beryllium aluminate (BeAl2O4) (No. 186) (compare: structure) was studied in BEEF-vdW against the same structure, where its BEEF-vdW energy relative to the lower-energy structure reported in its trial equals 30 meV atom⁻¹. orthorhombic molybdenum trioxide (compare: structure) was studied in BEEF-vdW against the same structure (remark: relaxed again to a b axis 13% longer than its try's), where its BEEF-vdW energy relative to the lower-energy structure reported in its trial equals 13 meV atom⁻¹.